Simulation summary

When a neutral S vacancy in CdZnSSe in Pmm2 (32-atom cell) is calculated with DFT-PBE, the average outward breathing displacement of the defect's nearest neighbours is -0.074 Å and the largest displacement of a host atom is 0.694 Å. We ran DFT-PBEsol on a neutral N vacancy (site 4 of 4) in In5AlN6 in R3 (24-atom cell) and found that its average outward breathing displacement of the defect's nearest neighbours is -0.112 Å and its largest displacement of a host atom is 0.122 Å.